Calculated properties

With DD-r2SCAN, we obtain for Ti on Hf's site in HfO2 (Pca21) (net spin 0 μB at charge 0 and 1 μB at charge -1) a mass-weighted displacement ΔQ between the charge states (0/-1) of 1.95 amu^½ Å and a largest displacement of an atom between the charge states (0/-1) of 0.17 Å.